rev-vdW-DF2 run on rhombohedral Bi2GeSe2Te2 [R3m] finished: E_f = -0.3 eV per atom
PBE+D3(BJ) run on monoclinic BiSbSeTe2 [C2/m], two-dimensional crystal, layer count 1 finished: E_f = -0.2 eV per atom
LDA run on monoclinic Ga2In2SSeTe2 [Cm] (remark: doubtful: it includes the strain energy of another functional's geometry) finished: E_f = -0.4 eV per atom
rSCAN run on monoclinic LuO4Ta [C2/m] (remark: doubtful: it includes the strain energy of another functional's geometry) finished: E_f = -3.5 eV per atom
rev-vdW-DF2 run on SnGeCSi9 [Cm] (remark: doubtful: it includes the strain energy of another functional's geometry) finished: E_f = 0.2 eV per atom
LDA run on trigonal Ge2S5SbSc [P3m1] (remark: doubtful: it includes the strain energy of another functional's geometry) finished: E_f = -0.9 eV per atom
r2SCAN run on rhombohedral Ca2N [R-3m] finished: E_f = -0.9 eV per atom
PET-OMat-S+D3(BJ) (machine-learned potential) run on orthorhombic B4CdH16Mg [Cmm2] finished: E_f = -0.1 eV per atom
SevenNet-l3i5 (machine-learned potential) run on monoclinic CrSi4W [C2/m] finished: E_f = -0.3 eV per atom
PET-OMat-S (machine-learned potential) run on orthorhombic As4VY [Pmn21] finished: E_f = -0.5 eV per atom
PBE run on Li3PS2Se2 [Fmm2] finished: E_f = -0.9 eV per atom
PBE run on tetragonal Pb2S3SeSn2 [P4/mmm] finished: E_f = -0.5 eV per atom
PBE run on rhombohedral BiO6Ru2Ti [R3] finished: E_f = -1.3 eV per atom
PBEsol run on chalcopyrite CuGaSe2 [I-42d] finished: E_f = -0.5 eV per atom; vs experiment: formation enthalpy = -316.6 kJ/mol
PET-OMAD-S (machine-learned potential) run on cubic AgBiCs2I6 finished: E_f = -1.0 eV per atom
PBEsol run on orthorhombic ordered Ta0.4Nb0.6N [Amm2] (remark: doubtful: it includes the strain energy of another functional's geometry) finished: E_f = -1.4 eV per atom
r2SCAN run on monoclinic Mg2Na2PSb [Cm] finished: E_f = -0.5 eV per atom
r2SCAN run on MgSn2GeO4, sheet finished: E_f = -1.5 eV per atom
PBEsol run on tetragonal HfN4Ti2Zr [I4/mmm] finished: E_f = -1.9 eV per atom
PBE+D3(BJ) run on Hf2Ti2N4BrCl3 [Pm] finished: E_f = -1.7 eV per atom
PBE+D3 run on cubic InN (remark: doubtful: it includes the strain energy of another functional's geometry) finished: E_f = 0.0 eV per atom; vs experiment: InN (wurtzite, P63mc): formation enthalpy = -21 kJ/mol (298 K)
MACE-MPA-0 (machine-learned potential) run on hexagonal Ga3In2Sc3 [P-6m2] finished: E_f = -0.3 eV per atom
LDA run on monoclinic ordered NbAs0.5P0.5 [Cm] (remark: doubtful: it includes the strain energy of another functional's geometry) finished: E_f = -0.9 eV per atom
MACE-MPA-0+D3(BJ) (machine-learned potential) run on HfSi2N4 [Pm] finished: E_f = -1.2 eV per atom